Calculations on GaRuO4 (Cmmm) with HSE06 yield a computed band-gap energy of 1.22 eV.

Calculations on trimagnesium diantimonide (Mg3Sb2) (I-42d) with HSE06 yield a computed band-gap energy of 1.71 eV. Measurements on Mg3Sb2 (P-3m1) find a band gap of 0.82 eV (0 K).